First-principles data

We ran DFT-r2SCAN on C11b PdTi$_{2}$ and found that its electronic DOS at the Fermi energy is 0.58 per eV per atom.
We ran r2SCAN+rVV10 on OsTh$_{2}$I$_{2}$ [R-3m, No. 166] and found that its electronic DOS at the Fermi energy is 0.22 per eV per atom.
We ran DFT-r2SCAN on Ag$_{3}$SrF$_{12}$ [R-3c, No. 167] and found that its electronic DOS at the Fermi energy is 0.57 per eV per atom.
We ran DFT-r2SCAN on Al$_{4}$Ga$_{2}$Hf$_{3}$ [C2/m, No. 12] and found that its electronic DOS at the Fermi energy is 0.24 per eV per atom.